CaAuAs (space group P-62m, #189) | mBEEF | ΔHf: -0.93 eV/atom
K2RbTlI4 (space group P2/m, #10) | r2SCAN | ΔHf: -1.59 eV/atom